ScAu<sub>5</sub>(010) slab (C2/m, #12), 8.1-Å-thick slab by r2SCAN -> electronic DOS in a window of about ±0.2 eV centered on the Fermi energy 0.455 states/eV per atom
FeCu<sub>2</sub>Al<sub>4</sub>(101) slab (I4/mmm, #139), 3.8-Å-thick slab by r2SCAN -> electronic DOS in a window of about ±0.2 eV centered on the Fermi energy 0.493 states/eV per atom
SrCo<sub>2</sub>Sb<sub>2</sub> (I4/mmm, #139) by HSE06 -> electronic DOS in a window of about ±0.2 eV centered on the Fermi energy 0.336 states/eV per atom, spin polarisation in the vicinity of the Fermi level -34.45 %, largest atomic spin magnetic moment 1.792 μB
BaMg<sub>3</sub>(110) slab (Fm-3m, #225), 22.0-Å-thick slab by HSE06 -> electronic DOS in a window of about ±0.2 eV centered on the Fermi energy 0.597 states/eV per atom
PtAg3, (010) film, about 8 Å thick ({110} on the underlying cubic axes), with Cd for the outermost Ag by HISS -> electronic DOS in a window of about ±0.2 eV centered on the Fermi energy 0.290 states/eV per atom
NbFe<sub>4</sub>B<sub>2</sub>(100) slab (Cmmm, #65), 5.0-Å-thick slab by PBEsol -> electronic DOS in a window of about ±0.2 eV centered on the Fermi energy 0.967 states/eV per atom, spin polarisation in the vicinity of the Fermi level -15.12 %, largest atomic spin magnetic moment 2.211 μB
La<sub>2</sub>Rh (R-3m, #166) by HSE06 -> electronic DOS in a window of about ±0.2 eV centered on the Fermi energy 0.888 states/eV per atom, Fermi velocity averaged over the Fermi surface 4.007 10⁵ m/s
Zr2NiZn3, (10-10) film, about 9 Å thick (on the ordered crystal's own axes), with Ag for the outermost Zn by HSE06 -> electronic DOS in a window of about ±0.2 eV centered on the Fermi energy 0.479 states/eV per atom, spin polarisation in the vicinity of the Fermi level 1.96 %, largest atomic spin magnetic moment 0.808 μB
CaMg6Y2 (P6/mmm), (11-20) surface, 13.5 Å film by PBEsol -> electronic DOS in a window of about ±0.2 eV centered on the Fermi energy 1.040 states/eV per atom
YPd<sub>2</sub>Sn, (110) slab, ca. 7 Å thick, outermost palladium exchanged for nickel by PBEsol -> electronic DOS in a window of about ±0.2 eV centered on the Fermi energy 0.525 states/eV per atom
FePtCu2 (P4mm), (110) surface, 7.6 Å film by LDA -> electronic DOS in a window of about ±0.2 eV centered on the Fermi energy 0.728 states/eV per atom, spin polarisation in the vicinity of the Fermi level -47.50 %, largest atomic spin magnetic moment 3.019 μB
SrMg<sub>2</sub>Ag<sub>2</sub>Sn<sub>2</sub>(10-10) slab (R-3m, #166), 5.4-Å-thick slab by r2SCAN -> electronic DOS in a window of about ±0.2 eV centered on the Fermi energy 0.327 states/eV per atom
V<sub>2</sub>Sn (I4/mmm, #139) by LDA -> electronic DOS in a window of about ±0.2 eV centered on the Fermi energy 0.706 states/eV per atom, Fermi velocity averaged over the Fermi surface 3.130 10⁵ m/s
In4SnTe5 (I4/mmm), (110) surface, 12.4 Å film by r2SCAN -> electronic DOS in a window of about ±0.2 eV centered on the Fermi energy 0.423 states/eV per atom
YGaI (P-3m1) by rVV10 -> electronic DOS in a window of about ±0.2 eV centered on the Fermi energy 0.196 states/eV per atom
Hf<sub>3</sub>NbAl<sub>2</sub>C<sub>2</sub>(11-20) slab (P3m1, #156), 8.0-Å-thick slab by HSE06 -> electronic DOS in a window of about ±0.2 eV centered on the Fermi energy 0.397 states/eV per atom
Hf<sub>2</sub>Ti<sub>2</sub>VSe<sub>10</sub> (C2/m, #12), atomically thin sheet, thickness of 2 layers by r²SCAN+D3(BJ)-ATM -> electronic DOS in a window of about ±0.2 eV centered on the Fermi energy 0.263 states/eV per atom, spin polarisation in the vicinity of the Fermi level 60.75 %, largest atomic spin magnetic moment 1.443 μB
Sc<sub>4</sub>SbTe<sub>3</sub>(100) slab (I4/mmm, #139), 14.5-Å-thick slab by r²SCAN+SOC -> electronic DOS in a window of about ±0.2 eV centered on the Fermi energy 0.620 states/eV per atom
Mo<sub>3</sub>Al<sub>8</sub>(100) slab (C2/m, #12), 9.0-Å-thick slab by r²SCAN+SOC -> electronic DOS in a window of about ±0.2 eV centered on the Fermi energy 0.521 states/eV per atom
CuAl<sub>2</sub>Se<sub>4</sub>(101) slab (I-42m, #121), 4.8-Å-thick slab by r²SCAN+SOC -> electronic DOS in a window of about ±0.2 eV centered on the Fermi energy 1.021 states/eV per atom
YAgAl (P-6m2), (11-20) surface, 11.4 Å film by PBEsol (remark: doubtful: the cells may differ in a second way, such as a distortion that only some of them made, so their differences needn't come from the stated change) -> electronic DOS in a window of about ±0.2 eV centered on the Fermi energy 0.760 states/eV per atom
dihafnium selenide (Hf<sub>2</sub>Se), (0001) slab, ca. 12 Å thick, outermost hafnium exchanged for titanium by LDA -> electronic DOS in a window of about ±0.2 eV centered on the Fermi energy 0.861 states/eV per atom, spin polarisation in the vicinity of the Fermi level -37.03 %, largest atomic spin magnetic moment 0.527 μB
dizirconium silicide (Zr<sub>2</sub>Si) (P-62m, #189), (10-10) slab, 6.3-Å-thick slab by AM05 -> electronic DOS in a window of about ±0.2 eV centered on the Fermi energy 1.533 states/eV per atom
PtGeSb (P21/c), (001) surface, 11.7 Å film by HSEsol -> electronic DOS in a window of about ±0.2 eV centered on the Fermi energy 0.223 states/eV per atom
Co2Cu5 (R-3m) by optPBE-vdW -> electronic DOS in a window of about ±0.2 eV centered on the Fermi energy 0.491 states/eV per atom, spin polarisation in the vicinity of the Fermi level -37.12 %, largest atomic spin magnetic moment 1.585 μB
Nb<sub>2</sub>WTiC<sub>4</sub>(11-20) slab (R3m, #160), 7.7-Å-thick slab by r2SCAN -> electronic DOS in a window of about ±0.2 eV centered on the Fermi energy 0.448 states/eV per atom
MnFe<sub>6</sub>Al<sub>5</sub>, (010) slab, roughly 12 Å in thickness, a {110} face of the cubic parent, outermost aluminum substituted with tin by r2SCAN -> electronic DOS in a window of about ±0.2 eV centered on the Fermi energy 0.883 states/eV per atom, spin polarisation in the vicinity of the Fermi level -33.63 %, largest atomic spin magnetic moment 2.821 μB
tantalum diselenide (TaSe<sub>2</sub>) (Cmce, #64), atomically thin sheet, thickness of 3 layers by LDA -> electronic DOS in a window of about ±0.2 eV centered on the Fermi energy 0.845 states/eV per atom
HfNiGa (P-62m) by optB88-vdW -> electronic DOS in a window of about ±0.2 eV centered on the Fermi energy 0.317 states/eV per atom
TiNbAl (P6<sub>3</sub>/mmc, #194) by r²SCAN+rVV10 -> electronic DOS in a window of about ±0.2 eV centered on the Fermi energy 0.416 states/eV per atom
Hf5NbRh4 (P4/mmm), (110) surface, 9.3 Å film by PBEsol -> electronic DOS in a window of about ±0.2 eV centered on the Fermi energy 0.833 states/eV per atom
IrRhCoAl<sub>3</sub>(110) slab (P4mm, #99), 8.3-Å-thick slab by LDA -> electronic DOS in a window of about ±0.2 eV centered on the Fermi energy 0.581 states/eV per atom, spin polarisation in the vicinity of the Fermi level -7.51 %, largest atomic spin magnetic moment 0.163 μB